Computed values

With r2SCAN+U, we obtain for Mn5Ga2O8 in I-42m, tetragonal a density of 4.47 g/cm³ and an energy above competing phases of 114 meV/atom.

Calculations on FeMo3O6 in Iba2, orthorhombic with r2SCAN+U yield a formation energy of -1.8 eV/atom.